Simulation summary

Al₅GaP₆ (aluminum gallium phosphide) (space group P31m, No. 157), (0001) biaxial strain, ε = +0.8% by r2SCAN+D3(BJ)-ATM (remark: without LO-TO splitting) => highest-frequency Γ mode without LO–TO splitting 437 1/cm
TiSn2Si3O12 (space group P2), -1% biaxial strain in the (100) plane by r2SCAN meta-GGA => CBM effective mass 0.84 mₑ
Al2PAs (space group R-3m) by MACE-MPA-0 (machine-learned potential) => lowest q = 0 optical phonon frequency ν_opt (minus sign if imaginary) 113.8 1/cm
Hf1 S2 Se2 Zr1 (space group P3̄m1, No. 164), +2% equibiaxial strain in (0001), other strain components zero by DFT-LDA => calculated E_g 0.2 eV
Cd3InAlO6 (space group R3m), on the lattice of Zn3InAlO6 by revPBE => CBM effective mass 0.18 mₑ
Zr3Si3C4Ge2 (space group P3m1) by rev-vdW-DF2 => electronic DOS in a window of about ±0.4 eV centered on the Fermi energy 0.317 states/eV per atom
S (space group P3121) by DFT (PBE) (remark: doubtful: it relaxed to a cell whose proportions differ from the given one's by over 8%) => VRH shear modulus G 6.23 GPa, Young's modulus (Voigt–Reuss–Hill average) 15.61 GPa, second-order elastic constant C11 6.87 GPa, second-order elastic constant C12 2.78 GPa, second-order elastic constant C13 5.02 GPa; vs lab value: S (Fddd): Young's modulus = 19.5 GPa; S (amorphous, glassy): shear modulus = 2.1 GPa (273 K)
Ge4 N4 O1 S1 (space group Cm, No. 8), +2% [010] uniaxial strain, lateral dimensions fixed by DFT-LDA => CBM effective mass 0.29 mₑ
Ni₂In₂SnSb (nickel indium tin antimonide) (space group P4̄m2, No. 115), constrained to the Au₂In₂SnSb lattice by DFT (PBE) => electronic DOS in a window of about ±0.2 eV centered on the Fermi energy 0.581 states/eV per atom
S1 Se5 Zn6 (space group Cm, No. 8) by DFT (PBEsol) (remark: doubtful: it includes the strain energy of another functional's geometry) => formation energy per atom -0.7 eV per atom
Pb2SnTiO6 (space group P4mm) by DFT (PBE) => formation energy per atom -1.8 eV per atom
TaV3O8 (space group Cmmm), -1.6% biaxial strain in the (100) plane by PET-OMat-S (machine-learned potential) => ΔE vs. the undeformed cell 10.13 meV atom⁻¹, average in-plane stress (σ_xx + σ_yy)/2 (tensile > 0) -9.711 GPa